optB88-vdW predicts that WMoSSe3 in Cm has a hole conductivity effective mass (directional harmonic mean) of 0.826 m₀. PBE gives beta-K$_{2}$CO$_{3}$ (+1% uniaxial strain along [010]) (remark: doubtful) a hole conductivity effective mass (directional harmonic mean) of 4.515 m₀. PBEsol gives GeSi$_{13}$ in R3 a hole conductivity effective mass (directional harmonic mean) of 0.211 m₀, a G$_{VRH}$ of 60.87 GPa, an E$_{VRH}$ of 149.6 GPa, a C$_{11}$ of 180.5 GPa and a C$_{12}$ of 52.34 GPa. rSCAN gives a nanosheet of CuCl (remark: doubtful) a hole conductivity effective mass (directional harmonic mean) of 3.187 m₀. r²SCAN gives 10H-SiC in P3m1 (+3.6% uniaxial strain along [1-100]) a hole conductivity effective mass (directional harmonic mean) of 0.658 m₀ and an axial stress under uniaxial loading (tensile positive) of 17.07 GPa. As measured, unstrained SiC (alpha, wurtzite, P63mc) has a hole mass of 1 m_e (300 K). r²SCAN gives Ga$_{2}$InN$_{3}$ in R3 (+1.6% uniaxial strain along [0001], other dimensions held) a hole conductivity effective mass (directional harmonic mean) of 0.317 m₀, a strain energy of 3.157 meV/atom and an axial stress under uniaxial loading (tensile positive) of 5.125 GPa. r2SCAN+D4 gives GaAl$_{2}$As$_{2}$Sb in P3m1 a hole conductivity effective mass (directional harmonic mean) of 0.198 m₀. PW91 gives Ga$_{3}$AlO$_{6}$ in R3 a hole conductivity effective mass (directional harmonic mean) of 1.525 m₀. LDA+SOC predicts that alpha-LiFeO2-type LiInO$_{2}$ (+2.4% biaxial strain in the (001) plane) (remark: doubtful) has a hole conductivity effective mass (directional harmonic mean) of 1.343 m₀. PBE+D3(BJ) predicts that W$_{3}$MoS$_{4}$Se$_{4}$ in P3m1 has a hole conductivity effective mass (directional harmonic mean) of 0.764 m₀. PBEsol predicts that PbCd6HgSe8 in Pm (+0.5% biaxial strain in the (001) plane) (remark: doubtful: the gap is so narrow that the bands may be inverted) has a hole conductivity effective mass (directional harmonic mean) of 0.772 m₀. LDA gives HfMoO5 in C2/m (Cm order with 86% unlike pairs) a hole conductivity effective mass (directional harmonic mean) of 1.987 m₀. mBJ predicts that GeC$_{3}$O$_{8}$ in C2 (+1% uniaxial strain along [100]) has a hole conductivity effective mass (directional harmonic mean) of 2.708 m₀. PBEsol gives Rb2Ag2Ti2PN3 in Fmm2 a hole conductivity effective mass (directional harmonic mean) of 0.986 m₀. r2SCAN+rVV10 predicts that cubic K$_{2}$SeBr$_{6}$ (remark: doubtful) has a hole conductivity effective mass (directional harmonic mean) of 1.167 m₀. GLLB-SC gives a sheet of BiSbS3 a hole conductivity effective mass (directional harmonic mean) of 0.796 m₀.